{"compound": "LiTl3Cl6", "space_group": "P21/c", "method": "r2SCAN+rVV10", "formation energy [eV per atom]": -1.3}
{"compound": "Fr₂LiScF₆", "space_group": "Fm3̄m, no. 225", "method": "r2SCAN meta-GGA", "formation energy [eV per atom]": -3.5}
{"compound": "Tm(OH)₂Cl", "space_group": "Pnma, no. 62", "method": "r2SCAN+rVV10", "formation energy [eV per atom]": -2.4}
{"compound": "BaMg₂In", "space_group": "P4/nmm, no. 129", "method": "r2SCAN meta-GGA", "formation energy [eV per atom]": -0.2}